Computed values

Formula & Space group & Functional & Refractive index at long wavelengths & Electronic permittivity & Refractive index at 589 nm & Birefringence at long wavelengths & Birefringence at 589 nm & Abbe number \\
\hline
BaGeV2O8 & P-3 & r²SCAN shifted to the HSE06 gap & 1.96 & 3.85 & 2.01 & 0.040 & 0.041 & 28 \\